Computed values

At the r2SCAN with a full core hole level, an O atom (neighbours Ga at 1.84 Å (which has 4 O), Ga at 1.84 Å (4 O), Ga at 1.90 Å (4 O)) in amorphous Ga$_{2}$O$_{3}$ (a-Ga$_{2}$O$_{3}$) (quenched structure 6 without defects, reorganized into a lower-energy form, spectrum broadened by 1 eV, energy scale aligned using the measured ZnO peak) (remark: such values missed their lab check; a learned potential made the glass) shows an O K-edge absorption threshold (taken at a cross-section of 0.25 Mb) of 533.41 eV, an O K-edge absorption centroid position in the 528–548 eV window of 538.90 eV and an oxygen K-shell absorption peak energy E$_{p}$ (only peak) of 537.2 eV.
At the HISS level, near-interface Sn_In plus F in an a-HfO$_{2}$/a-In$_{2}$O$_{3}$ stack (at a depth of 0.3 Å in amorphous In$_{2}$O$_{3}$ from interface 1) (remark: one site in one model; not checked against measurements) shows a F binding energy at fixed charge state q = +1 (free-atom reference, positive = bound) of 2.11 eV.
According to DFT-r2SCAN, Zn migration by the interstitial mechanism in CaF2 (Fm-3m) (path: the lowest for long-range travel, charge +2) (remark: a rival form or path lies close; not checked against measurements) has a migration volume (positive if pressure raises the barrier) of 11.9 Å3, a rate of change of the diffusion barrier with equibiaxial tensile strain in the (001) plane, lowest value over orientations of -117 meV/%, a highest slope of migration energy vs. tensile biaxial strain in the (001) plane among hop orientations of -85 meV/%, a min. dE_m/dε over orientations (uniaxial stress ∥ [110], tensile ε > 0) of -51 meV/% and a largest (most positive) strain coefficient of the migration energy among orientations, under uniaxial tension along [110] of 6 meV/%.
According to DD-r2SCAN, a complex of N substituting for O and Mg substituting for Al in rhombohedral perovskite LaAlO$_{3}$ (most favourable atomic arrangement for each defect charge) (remark: rough, as the host's stress is far from linear; the supercell may bias an open shell's anisotropy; not checked against measurements) has a lowest principal elastic dipole moment at charge +3 and E$_{F}$ = E$_{v}$ (positive sign: defect expands the lattice) of 9.3 eV, an elastic dipole tensor, middle principal component, q = +3, E$_{F}$ at VBM, positive if the defect expands the lattice of 24.1 eV and a largest principal elastic dipole component, q = +3, Fermi level referenced to and set at the VBM (positive sign for lattice dilation) of 39.4 eV.
According to RPBE on r2SCAN geometries, vacancy-mediated migration of Zr in NbSi$_{2}$ (niobium silicide) (P6$_{2}$22, No. 180) (on the Nb sublattice, in a pair with one Nb vacancy) (remark: the same calculation in r2SCAN missed its lab check; an upper bound) has an E$_{a}$ for diffusion at constant c$_{v}$ of 4.53 eV.
According to DFT-PBEsol, the band of the bend of OH bonded to Si (mixed with the Si-O stretch of OH bonded to Si; the lower in wavenumber of 2 such; one mode per cell) at the reacting site after the step O-H* + HfCl4 → O-HfCl3* + HCl on β-Si3N4(0001) with 6.0 OH and 6.0 NH per nm² (1.5 nm² cell) (remark: not checked against measurements; the product may have lower forms; rough, from few k-points) has an infrared band strength per cell, summed over the two in-plane axes of 580 km/mol.
At the ωB97X-D3(BJ) level, the reactant complex of the protolysis reaction Sc(N(CH$_{3}$)$_{2}$)3 + HCOOH → Sc(N(CH$_{3}$)$_{2}$)2(HCOO) + HN(CH$_{3}$)$_{2}$ in the gas phase (singlet state) shows a distance between the Sc and N atoms whose bond is broken in the reaction of 2.00 Å, a Sc–N Mayer BO (bond cleaved in the reaction) of 0.88, a distance between the H and O atoms whose bond is broken in the reaction of 0.97 Å, a H–O Mayer BO (bond cleaved in the reaction) of 0.94, a r_Sc–O (bond formed during the reaction) of 2.30 Å and a Mayer bond order of the Sc–O bond formed in the reaction of 0.14.
At the optB88-vdW//rev-vdW-DF2 level, the reaction Ir(C2H4)2(Cp)* → Ir(C2H4)(Cp)* + C2H4* on Ir(211) precovered with 7.7 CO per nm² (1.82 nm² cell) (remark: the same calculation in rev-vdW-DF2 missed its lab check on clean surfaces' barriers) shows a forward barrier E$_{a}$,fwd, referenced to the adsorbed reactant of 0.02 eV.
According to DFT-HSE06, Y on Te's site in alpha-TeO2 (P41212) (remark: the host's gap may be too narrow; not checked against measurements) has a (+/2+) CTL above the VBM of 0.92 eV, a (+/2+) CTL below the CBM of 3.28 eV, a (-/+) CTL above the VBM of 0.94 eV and a (-/+) CTL below the CBM of 3.26 eV.
At the HSE06//r2SCAN+rVV10 level, initially bare rutile GeO2(110), after replacing 8.4 O per nm² by 2 F each (1.07 nm² cell) (remark: sensitive to the slab's thickness) shows a vacuum-referenced VBM of the slab's upper half of -10.78 eV and a CBM of the slab's upper half vs. vacuum of -6.05 eV.
According to PBEsol on HSE06 geometries, interstitial H (charge 0; spin moment 1 μB; 1.1 Å into the amorphous SiO2 from the interface at the Si face (0001) of 4H-SiC; nearest its centre are H at 0.0 Å, C at 1.1 Å and H at 1.8 Å) in a stack of nitrided SiO$_{2}$ on the (0001) and (000-1) faces of 4H-SiC (remark: atoms' shifts narrowly missed their lab check; one small model of the interface) has an initial-state Si 2p BE with the defect minus that without it, for one atom 3.3 Å from the defect center of -0.01 eV, an initial-state N 1s BE with the defect minus that without it, for one atom 3.6 Å from the defect center of 0.04 eV, an initial-state O 1s BE with the defect minus that without it, for one atom 3.6 Å from the defect center of 0.01 eV, a defect-induced initial-state O 1s binding-energy shift averaged over 2 atoms 3.7 Å from the defect center of -0.01 eV, an initial-state C 1s BE with the defect minus that without it, for one atom 3.8 Å from the defect center of 0.07 eV and an initial-state O 1s BE with the defect minus that without it, for one atom 3.8 Å from the defect center of -0.01 eV.
According to DFT-r2SCAN, a Ga atom (bonded to 4 O; to 5 O without the defect; 2.85 Å from the defect) at interstitial H (charge +1; as a hydroxyl; nearest metals Ga at 2.3 Å, Ga at 2.5 Å, In at 2.8 Å, Ga at 2.8 Å and In at 3.3 Å) in amorphous In-Ga oxide (In:Ga = 1:5) (remark: such values missed their lab check; a learned potential made the glass; includes a lasting rearrangement of the glass) has a C_Q (e²qQ/h) of ⁷¹Ga of 27.5 MHz and an EFG asymmetry parameter η of 0.70.
According to PBEsol ΔSCF on HSE06 geometries, an In atom (bonded to 6 O at 2.13 to 2.31 Å; bonded to the added O; 0.7 Å into the amorphous InGaZn4O7 from the interface) at interstitial O (charge 0; 1.4 Å into the amorphous Al2O3 from the interface) in a stack of amorphous InGaZn$_{4}$O$_{7}$ capped with amorphous Al$_{2}$O$_{3}$ (remark: atoms' shifts narrowly missed their lab check; one small model of the interface; includes a wider rearrangement of the stack; atoms move off their sites) has a defect-induced shift in the In 3d binding energy of the same atom of -0.03 eV, a ΔE$_{B}$^initial(In 3d) vs. the same atom without the defect of -0.02 eV and a core-hole screening contribution to the In 3d shift with respect to the same atom in the absence of the defect of -0.01 eV.
At the rev-vdW-DF2 level, the band of the C-H stretch of CH bonded to two C and W (mixed with the C-H stretch of CH bonded to two C and two W; 2 modes per cell) at the reacting site after the step RuCp2 → Ru(C5H5)* + C5H5* on adsorbate-free W(110) (lateral cell size 1.1 nm²) (remark: not checked against measurements; the product may have lower forms) shows an absolute IR intensity A per cell (E-field perpendicular to the surface) of 1.3 km/mol.
According to r2SCAN+rVV10, a Cr monomer on bare GaN(10$\bar{1}$0) (remark: a lower site may have been missed; the adatom is metastable, as it's lower once it enters or rearranges the surface) has a distance to the closest N atom at the energetically most favorable site of 1.94 Å, a perpendicular height over the clean surface's highest atom, in the most favorable site of 1.66 Å, a Bader charge in the most favourable adsorption site of 0.66 e and a size of the adatom's Hirshfeld spin moment at its lowest-energy binding site of 4.18 Bohr magnetons.
According to r2SCAN + T-matrix and Boltzmann transport, substitutional Mn in diamond cubic Si (defect conc. 1E20/cm3, q = +1, 2 unpaired e⁻, excl. free-carrier scattering) (remark: this method missed its lab check on dopants that give free carriers; leaves out scattering by the defect's spin or reorientation) has a κ$_{L}$ (300 K, defect mass perturbation only) of 126 W/m-K and a lattice thermal conductivity at 300 K with defect scattering from force-constant changes only of 83.1 W/m-K.
At the DFT (LDA) level, polar orthorhombic (Pca21) HfO$_{2}$ with Mg on 6.25% of the cation sites and W on 6.25% of the cation sites (mechanically free, single Hf$_{28}$Mg$_{2}$W$_{2}$O$_{64}$ SQS, monodomain, long axis as 1, polarization as 3, sign of P taken from the fluorite reference) (remark: not checked against measurements) shows a piezoelectric tensor component d$_{33}$ of -2.5 pm/V, a piezoelectric tensor component d$_{31}$ of -2.7 pm/V, a piezoelectric tensor component d$_{32}$ of -1.5 pm/V, a piezoelectric tensor component d$_{15}$ of -2.4 pm/V, a piezoelectric tensor component d$_{24}$ of 7.9 pm/V and a d$_{33}$,f of a substrate-clamped film along the c axis of -3.88 pm/V.
According to r2SCAN+rVV10, the etch step CF3I(g) → CF3 (on 1 O and 1 Zr) + I (on 2 Zr), with the surface's O-Zr formed (CF3I breaking its C-I bond) on uncovered monoclinic ZrO$_{2}$ (001) (lateral cell area of 1.07 nm²) (remark: the surface is metastable, as it has a lower form) has an iodine-carbon distance in the transition-state geometry, for the bond that breaks of 2.59 Å and a minimum possible magnitude of the TS imaginary frequency of 271 cm^-1.
At the DFT-r2SCAN level, an O atom (bonded to 2 In and 2 Ga; to 1 In and 2 Ga without the defect; 3.31 Å from the defect) at interstitial H (charge +1; as a hydroxyl; nearest metals Ga at 2.6 Å, In at 2.7 Å, In at 2.7 Å, Ga at 3.0 Å and Zn at 3.4 Å) in amorphous InGaZnO4 (remark: not checked against measurements; a learned potential made the glass; includes a lasting rearrangement of the glass; without the cell's charged background, about 0.2 eV higher per unit of positive charge; with the core hole its sign may differ) shows an initial-state contribution to the O 1s binding energy shift from the average over O atoms in the defect-free film of 0.29 eV and an initial-state O 1s core-level binding energy shift relative to the same atom in the defect-free structure of -0.15 eV.
According to r2SCAN+rVV10, the etch step *TiF + HCl(g) → *TiF-Cl + H (on 1 O) (HCl splitting its H-Cl bond) on fluorinated TiO$_{2}$(anatase)(001), 4.7 nm⁻² terminal F (lateral cell area of 1.28 nm²) (remark: not checked against measurements) has an adsorption energy E$_{ads}$ prior to reaction, with negative values for exothermic adsorption of -0.47 eV and a reaction energy with the separated reactants as the zero of energy of -0.81 eV.
According to DFT-r2SCAN, an O atom (bonded to 3 In and 1 Ga; 3.13 Å from the defect) at an O vacancy holding one H (charge +1; as H on metal; the missing O was bonded to 2 In and 1 Ga; nearest metals Ga at 1.7 Å, In at 2.2 Å, In at 2.3 Å, In at 3.6 Å and In at 3.7 Å) in amorphous indium gallium oxide with an atomic In:Ga ratio of 1:1 (remark: not checked against measurements; a learned potential made the glass; without the cell's charged background, about 0.2 eV higher per unit of positive charge; with the core hole its sign may differ) has an initial-state contribution to the O 1s binding energy shift from the average over O atoms in the defect-free film of 0.71 eV and an initial-state O 1s core-level binding energy shift relative to the same atom in the defect-free structure of 0.09 eV.
At the r2SCAN + harmonic transition-state theory level, S hopping between interstitial positions in ZrN (zirconium nitride) (Fm$\bar{3}$m, No. 225) (S_N at rest (N ejected), p(H$_{2}$S) = p(H$_{2}$) = 1 bar, infinite dilution, compound formation suppressed) (remark: not checked against measurements; the lowest interstitial has a host atom off its site, which may take a high barrier to reach; in the undisturbed crystal it would dissolve less, bind to vacancies much more strongly and perhaps move faster; the small cell strains the interstitial, raising its energy; the small cell strains the saddle, raising its energy; a lower path may have been missed) shows a common logarithm of the permeability coefficient in atoms per metre per second at 100 °C of -97.0, a common logarithm of the permeability coefficient in atoms per metre per second at 400 °C of -45.0 and a common logarithm of the permeability coefficient in atoms per metre per second at 800 °C of -20.8.
According to r2SCAN on r2SCAN+rVV10 geometries, a C atom (bonded to 3 H and N; one of 8 alike) of intact adsorbed Zr(NMe2)4 on OH/4H-SiC(0001) (1 OH on every top-layer Si) (surface coverage 1.02 nm⁻²) (remark: an idealized termination; at best metastable, as a reacted form is lower) has a ground-state QTAIM charge of C of 0.33 e, a Bader charge of C with the core hole (hole charge included) of -0.77 e, a change in adsorbate Bader electron population from the ground state to the core-hole state (overestimates electron transfer) of 0.09 and a full span of initial-state C 1s XPS shifts within the set of like atoms (highest − lowest) of 0.50 eV.
According to DFT-r2SCAN, a Zn atom (bonded to 4 O; to 5 O without the defect; 2.49 Å from the defect) at interstitial H (charge +1; as a hydroxyl; nearest metals Zn at 2.3 Å, Zn at 2.5 Å, Zn at 2.5 Å, In at 2.6 Å and Zn at 2.7 Å) in amorphous indium zinc oxide with an atomic In:Zn ratio of 1:2 (remark: such values missed their lab check; a learned potential made the glass) has a nuclear quadrupole coupling constant C_Q of ⁶⁷Zn of 22.5 MHz and an EFG asymmetry parameter η of 0.44.